Computed values

r2SCAN predicts that SrYPt2 (space group Pmmn) has a net spin moment of 0.00 Bohr magnetons per atom. r2SCAN+rVV10 gives rhombohedral AsGeSi4 (space group R-3m) a net spin moment of 0.00 Bohr magnetons per atom. r2SCAN predicts that GeSi2Te4S2 (space group I-42d) has a net spin moment of 0.00 Bohr magnetons per atom. r2SCAN+rVV10 predicts that GeSiSe4 (space group P-42m) has a net spin moment of 0.00 Bohr magnetons per atom.